First-principles data

* willemite-II Si3N4 (space group I-43d), neutral Li interstitial, 28-atom cell, from the pure elements: revPBE (remark: doubtful: it includes the strain energy of another functional's geometry) E_f 4.90 eV
* GaAlO3 (space group R3c), neutral Ga vacancy, 40-atom cell, from the pure elements: r²SCAN+rVV10 (remark: doubtful: it includes the strain energy of another functional's geometry) E_f 9.70 eV
* MoVS₄ (space group P6̄m2, No. 187), neutral missing sulfur atom (next to 3 Mo), vs. pure elements, 24 atoms/cell: SevenNet-l3i5 (machine-learned potential) (remark: doubtful: it includes the strain energy of another functional's geometry) E_f 2.36 eV
* In₂GeSiO₇ (space group Cm, No. 8), neutral indium self-interstitial, vs. pure elements, 33 atoms/cell: GGA-PBEsol E_f 3.34 eV
* TaNb4N5 (space group P-6m2), neutral Nb vacancy (site 1 of 2), 40-atom cell, from the pure elements: rev-vdW-DF2 (remark: doubtful: it includes the strain energy of another functional's geometry) E_f 3.86 eV
* ordered Ta₀.₅Nb₀.₅C (space group P6̄m2, No. 187), neutral missing niobium atom, vs. pure elements, 32 atoms/cell: GGA-PBE (remark: doubtful: it includes the strain energy of another functional's geometry) E_f 4.46 eV
* Sc₂InGaO₆ (space group R3, No. 146), neutral gallium antisite on the indium site, vs. pure elements, 40 atoms/cell: MACE-MPA-0 (machine-learned potential) E_f -0.55 eV
* Cd₃S₂Se (space group Cm, No. 8), neutral missing cadmium atom (site 5 of 6), vs. pure elements, 36 atoms/cell: GGA-PBEsol E_f 3.75 eV
* K4ZnAs2 (space group R-3m), neutral Li interstitial, 28-atom cell, from the pure elements: SevenNet-l3i5 (machine-learned potential) E_f 0.06 eV
* trigonal tellurium, neutral vacancy, vs. pure elements, 27 atoms/cell: GGA-PBE (remark: doubtful) E_f 0.74 eV [observed: Te (P3121): vacancy formation energy 0.8 eV (single crystal, approximate, from quenched-in acceptor concentration attributed to vacancies, quenching)]
* In₂Al₅AsSb₆ (space group P1, No. 1), neutral indium self-interstitial, vs. pure elements, 28 atoms/cell: PBE+D3 (remark: doubtful: it includes the strain energy of another functional's geometry) E_f 2.16 eV
* SnGeSi₂O₈ (space group C2/m, No. 12), neutral missing silicon atom, vs. pure elements, 36 atoms/cell: GGA-PBEsol E_f 13.68 eV
* Cu₃Sn (space group P6₃/mmc, No. 194), neutral interstitial nitrogen atom, Cu-rich environment, 24 atoms per supercell: GGA-PBEsol E_f 2.33 eV
* NiAl₅ (space group P2/m, No. 10), neutral nickel antisite on the aluminum site (next to 10 Al and 2 Ni), Al-rich environment, 36 atoms per supercell: r²SCAN E_f -0.05 eV
* WSSe, neutral missing sulfur atom in a sheet, vs. pure elements, 36 atoms/cell: GGA-PBE (remark: doubtful: it includes the strain energy of another functional's geometry) E_f 2.86 eV
* Y2Sc3InN6 (space group Cm), neutral N interstitial, 24-atom cell, from the pure elements: BLYP (remark: doubtful: it includes the strain energy of another functional's geometry) E_f 3.35 eV
* TaNbN2 (space group Cm), neutral Ta vacancy (site 1 of 2), 24-atom cell, from the pure elements: PW91 (remark: doubtful: it includes the strain energy of another functional's geometry) E_f 3.05 eV
* NbWMoSi₆ (space group Fmm2, No. 42), neutral missing silicon atom (next to 1 Mo, 3 Nb, 5 Si and 1 W), vs. pure elements, 27 atoms/cell: GGA-PBEsol E_f 3.26 eV
* ordered Ga₀.₇₅Al₀.₂₅N (space group P4̄3m, No. 215), neutral missing aluminum atom, vs. pure elements, 32 atoms/cell: PET-OMat-S (machine-learned potential) E_f 9.20 eV
* InGaAl2Sb4 (space group I-42m), neutral In-on-Al antisite, 32-atom cell, from the pure elements: SCAN (remark: doubtful: it includes the strain energy of another functional's geometry) E_f 0.09 eV
* ordered Ge₁.₅Si₁.₅N₄ (space group Imm2, No. 44), neutral missing nitrogen atom (site 3 of 4), vs. pure elements, 28 atoms/cell: MACE-MPA-0 (machine-learned potential) E_f 3.99 eV
* ordered Sn₀.₅Si₀.₅O₂ (space group P4̄2₁m, No. 113), neutral missing oxygen atom (next to 2 Si and 1 Sn), vs. pure elements, 24 atoms/cell: SevenNet-l3i5 (machine-learned potential) E_f 3.79 eV
* Pt3TeSe5 (space group P3m1), neutral Se vacancy (site 5 of 5), 36-atom cell, from the pure elements: PBE+D3(BJ) E_f 2.19 eV
* wurtzite MgO (space group P63mc), neutral Cu interstitial, 36-atom cell, Mg-rich: GGA-PBEsol E_f 5.22 eV